First-principles data

- Ru in P63/mmc, B trapped at a vacancy, B next to 8 Ru, including the vacancy's formation, B taken from B2H6 with release of H2: PBEsol on rescaled r2SCAN geometries (remark: not checked against measurements) solution energy (without zero-point energy) 2.04 eV, solution energy (with zero-point energy from r2SCAN) 1.65 eV